{"compound": "tetragonal ordered Mg₀.₂Zn₀.₈Se", "space_group": "I4/mmm, no. 139", "method": "PET-OMat-S (machine-learned potential)", "softest optical mode frequency at q = 0 (negative if unstable) [cm-1]": -56.02}
{"compound": "cubic Zr₄BN₃", "space_group": "Pm3̄m, no. 221", "system": "6 GPa", "method": "r2SCAN", "DOS within ~0.2 eV of EF [states/eV per atom]": 0.294}
{"compound": "tetragonal Ni₂RhW", "space_group": "I4/mmm, no. 139", "system": "-1.5% (100) biaxial strain", "method": "WC", "mean Fermi velocity ⟨vF⟩ [10⁵ m/s]": 3.224}
{"compound": "tetragonal Zn₃Mn₂Zr", "space_group": "P4/mmm, no. 123", "method": "MACE-MPA-0 (machine-learned potential)", "ΔHf [eV/atom]": -0.1}